Calculated properties

compound & case & method & remark & result \\
\hline
the reaction MoI* → Mo* + I* on Mo(321) & - & rev-vdW-DF2 & this method puts whole depositions too far uphill & reaction energy E_rxn, non-interacting separate adsorbates 0.09 eV \\
amorphous SiO2 surface bearing 4.1 OH groups per nm² & reaction O-H* + HfCpCl3 → O-Hf(C5H5)Cl2* + HCl (HfCpCl3 = trichloro(cyclopentadienyl)hafnium), 1.45 nm² supercell & rev-vdW-DF2//r2SCAN+rVV10 & not checked against measurements; one patch of a glass that a learned potential made; the slab has a lower form & reaction energy from the separated reactants to the adsorbed products -0.72 eV; ΔE_r for non-interacting reactants going to non-interacting products -0.41 eV; energy of desorption of the volatile product 0.31 eV \\
the reaction Ru(CH2CHCHCH2)(PhEt)* → Ru(CH2CHCHCH)(PhEt)* + H* on Ru(0001) & PhEt: ethylbenzene & optB88-vdW//rev-vdW-DF2 & this method puts whole depositions too far uphill & reaction energy E_rxn, non-interacting separate adsorbates -0.86 eV \\
otherwise hydrogen-covered silicon (001)-(2×1) surface & reaction SiH3* + H* → SiH2* + H2(g) (elimination from an adsorbed fragment; the group's H leaves with the other site's H) at the two atoms of one dimer (Ge-SiH3 and Ge-H), 2.36 nm² surface cell & r2SCAN+rVV10 & not checked against measurements & overall reaction energy to separated products, best site found 1.17 eV \\
reaction Ni(CH2CHCH)(Cp)* → Ni(Cp)* + CH2CHCH* on Ni(111) & - & r2SCAN+rVV10//rev-vdW-DF2 & this method puts whole depositions too far uphill & reaction energy E_rxn, non-interacting separate adsorbates 0.16 eV \\
the reaction Mo(HN(CH3)2)(N(CH3)2)2(NH)* → Mo(N(CH3)2)2(NH)* + HN(CH3)2* on Mo/N-terminated β-Mo2N(001) & - & r2SCAN+rVV10//rev-vdW-DF2 & this method puts whole depositions too far uphill & reaction energy E_rxn, non-interacting separate adsorbates -0.30 eV \\
the reaction N2* → 2 N* on Rh(211) & - & optB88-vdW//rev-vdW-DF2 & not checked against measurements & reaction energy E_rxn, non-interacting separate adsorbates -0.34 eV \\
the reaction HCHO* → CH2* + O* on W(110) & - & r2SCAN+rVV10//rev-vdW-DF2 & not checked against measurements & reaction energy E_rxn, non-interacting separate adsorbates -1.81 eV \\
reaction Si2H6* → 2 SiH3* on Si-terminated CoSi2(111) precovered with 1.8 PF3 per nm² & surface cell area 1.12 nm² & rev-vdW-DF2 & not checked against measurements & reaction energy E_rxn, non-interacting separate adsorbates -1.34 eV \\
TiI3* ⟶ TiI2* + I* at the Al-terminated (110) facet of γ-phase TiAl & - & r2SCAN+rVV10//rev-vdW-DF2 & this method puts whole depositions too far uphill; the energy of spin polarization is rev-vdW-DF2's; the slab's lower magnetic state isn't used & reaction energy E_rxn, non-interacting separate adsorbates 0.24 eV \\
Si(100)-(2×1):Cl with one Cl on each dimer atom & etch step (*Si)2SiCl2 + Cl(g) → (*Si)SiCl3 + *Si• (Cl• breaking the Si-Si back bond; once the site has reacted with 1 Cl2), 1.18 nm² surface cell & rev-vdW-DF2//r2SCAN+rVV10 & not checked against measurements; includes the strain of a crowded layer; the path was followed in a higher electronic state; without the halogen atom's spin-orbit coupling & reaction energy from the separated reactants to the product -2.47 eV \\
elementary step Ta(cyclo[CCHCHCHCH])(CO)4* → Ta(CO)4* + cyclo[CCHCHCHCH]* over TaSi2(10-12) with Si termination & - & optB88-vdW//rev-vdW-DF2 & this method puts whole depositions too far uphill; the surface itself rearranges & reaction energy E_rxn, non-interacting separate adsorbates -0.28 eV \\